Calculated properties

DFT-r2SCAN run on AlLiMgPt (#216) finished: flat-surface solar absorptance = 21 %, plasmonic FOM (−Re ε/Im ε) at 633 nm = 3.73, reflectivity at 633 nm = 87 %, visible light transmission (VLT) at 10 nm film thickness = 64 %
DFT-r2SCAN run on CaZn2 (#194) finished: flat-surface solar absorptance = 30 %, plasmonic FOM (−Re ε/Im ε) at 300 nm = 0.39, reflectivity at 300 nm = 44 %, visible light transmission (VLT) at 10 nm film thickness = 24 %, difference in %R between polarizations (λ = 300 nm) = 7 points